Within RPBE//r2SCAN+rVV10, the reaction O(surface) + 2 HF(g) → 2 F(surface) + H2O(g) on initially bare bixbyite In2O3(111) surface after replacement of 6.8 O/nm² with F (2 F per O replaced) (1.78 nm² cell) (remark: not checked against measurements; a rebuilt layer, which a real surface needn't reach) is found to have an average reaction energy from 5.1 per nm² to this coverage of -0.74 eV.

Within RPBE//r2SCAN+rVV10, the reaction 2 N(surface) + 3 H2O(g) → 3 O(surface) + 2 NH3(g) on initially bare GaN(10-10), after replacing 2 N by 3 O at 2.0 places per nm² (0.99 nm² cell) (remark: not checked against measurements) is found to have a mean energy of reaction for building up this coverage from zero of -2.80 eV and an average reaction energy from 1.0 per nm² to this coverage of -2.91 eV.

The reaction O(surface) + 1/2 S2(g) → S(surface) + 1/2 O2(g) on initially bare rutile SnO2(110), after replacing 3.1 O per nm² by S (1.29 nm² cell) was studied in HSE06//r2SCAN+rVV10 (remark: not checked against measurements; sensitive to the slab's thickness), where its mean energy of reaction for building up this coverage from zero equals 1.12 eV.

The reaction O(g) → O(surface) on diamond(111), with one H on each top C atom, after adsorbing 9.1 O per nm² (0.88 nm² cell) was studied in HSE06//r2SCAN+rVV10 (remark: r2SCAN+rVV10 missed its lab check on metals), where its mean energy of reaction for building up this coverage from zero equals -4.43 eV.